Simulation summary

formula & symmetry & method & remark & result \\
\hline
Cr1 H12 N4 O4 Pd1 & I41/amd & r2SCAN+rVV10 & - & elastic tensor component C11 75.1 GPa; elastic tensor component C12 37.1 GPa; elastic tensor component C13 15.3 GPa; elastic tensor component C33 47.4 GPa; elastic tensor component C44 2.0 GPa; elastic tensor component C66 23.7 GPa \\
Zr6PdGa & Pm-3 & DFT (r2SCAN) & metallic, and in good metals electrons carry most of the heat & B/G 2.63; longitudinal wave velocity 4.72 km s⁻¹; speed of sound (transverse waves) 2.37 km s⁻¹; Debye-averaged speed of sound 2.66 km s⁻¹; Debye characteristic temperature 289 K; amorphous limit of the lattice thermal conductivity 0.70 W/(m K) \\